DFT results

DD-RSH-CAM predicts that Be on Ce's site in ceria (CeO2) (space group Fm-3m) has a distance between Be and its nearest neighbor O in the +4 charge state of 1.56 angstrom, a Δr(Be) from the lattice site, q = +4 of 1.09 angstrom, a distance between Be and its nearest neighbor O in the +3 charge state of 1.60 angstrom, a Δr(Be) from the lattice site, q = +3 of 1.06 angstrom, a distance between Be and its nearest neighbor O in the +2 charge state of 1.63 angstrom and a Δr(Be) from the lattice site, q = +2 of 0.98 angstrom.
DD-RSH-CAM gives Be_Hf in ZrHfO4 (space group P-1) (an ordered alloy) (remark: this charge state isn't settled) a distance between Be and its nearest neighbor O in the +2 charge state of 1.63 angstrom, a Δr(Be) from the lattice site, q = +2 of 0.93 angstrom, a distance between Be and its nearest neighbor O in the +1 charge state of 1.57 angstrom, a Δr(Be) from the lattice site, q = +1 of 1.04 angstrom, a distance between Be and its nearest neighbor O in the -2 charge state of 1.53 angstrom and a Δr(Be) from the lattice site, q = -2 of 1.07 angstrom.